DFT results

[DFT-r2SCAN] LaPt₃B [No. 191], biaxially strained by +1.6% in the (0001) plane: strain normal to the (0001) plane = -3.003 %
[DFT-PBEsol] Na₅Cl₄Br [No. 166], biaxially strained by +1.2% in the (0001) plane: strain normal to the (0001) plane = -1.076 %
[DFT-PBEsol] MgZnO₂ [No. 166], biaxially strained by -4.5% in the (0001) plane: strain normal to the (0001) plane = 2.859 %
[r2SCAN+D3(BJ)] InGa₃Se₃S [No. 156], biaxially strained by -1% in the (0001) plane: strain normal to the (0001) plane = 0.603 %
[DFT-PBEsol] MgZn₄O₅ [No. 156], biaxially strained by -0.5% in the (0001) plane: strain normal to the (0001) plane = 0.548 %
[DFT-PBEsol] W2ReO9 [P-3m1], +0.8% biaxial strain in the (0001) plane: strain normal to the (0001) plane = -0.965 %
[PBE+D3(BJ)] InGaSe2 [R3m], +2% biaxial strain in the (0001) plane: strain normal to the (0001) plane = -1.448 %
[DFT-PBE] GaPb₃ [No. 194], biaxially strained by +1% in the (0001) plane: strain normal to the (0001) plane = -0.692 %
[PBE+D3(BJ)] WMo₂ReS₈ [No. 156], biaxially strained by -0.5% in the (0001) plane: strain normal to the (0001) plane = 0.261 %
[PBE+D3(BJ)] In₄TeSe₂S [No. 160], biaxially strained by -2.25% in the (0001) plane: strain normal to the (0001) plane = 1.684 %
[DFT-PBEsol] Co2PtNi2 [R3m], +2.4% biaxial strain in the (0001) plane: strain normal to the (0001) plane = -1.561 %
[r2SCAN+D3(BJ)] Al₈Te₄Se₃S [No. 156], biaxially strained by -3.6% in the (0001) plane: strain normal to the (0001) plane = 1.946 %
[DFT-PBEsol] Cu₆Ir₃Pt [No. 187], biaxially strained by +1.2% in the (0001) plane: strain normal to the (0001) plane = -0.937 %
[DFT-PBEsol] layered α-LiAlO₂, biaxially strained by -1.2% in the (0001) plane: strain normal to the (0001) plane = 0.295 %
[DFT-PBEsol] Nb2CN [P-3m1], +2% biaxial strain in the (0001) plane: strain normal to the (0001) plane = -1.177 %
[DFT-r2SCAN] wurtzite SiGe [No. 186], biaxially strained by +1.5% in the (0001) plane: strain normal to the (0001) plane = -0.372 %
[DFT-PBEsol] FePO3 [R3m], -1% biaxial strain in the (0001) plane: strain normal to the (0001) plane = 1.089 %
[DFT-PBE] Hf₅NbC₃N₃ [No. 156], biaxially strained by -0.5% in the (0001) plane: strain normal to the (0001) plane = 0.339 %
[DFT-PBEsol] Hf5CN4 [R-3m], +3% biaxial strain in the (0001) plane: strain normal to the (0001) plane = -2.158 %
[DFT-PBEsol] YSc2In2N5 [R-3m], +0.8% biaxial strain in the (0001) plane: strain normal to the (0001) plane = -0.430 %
[DFT-PBEsol] Cd₂AsBr [No. 156], biaxially strained by +0.5% in the (0001) plane: strain normal to the (0001) plane = -0.428 %
[DFT-r2SCAN] TiMo₃CN₃ [No. 156], biaxially strained by -0.8% in the (0001) plane: strain normal to the (0001) plane = 0.374 %
[DFT-PBEsol] H-phase Ti₂AlN, biaxially strained by -2% in the (0001) plane: strain normal to the (0001) plane = 1.207 %
[DFT-PBEsol] Mg₂TiGeO₆ [No. 146], biaxially strained by +3.6% in the (0001) plane: strain normal to the (0001) plane = -2.237 %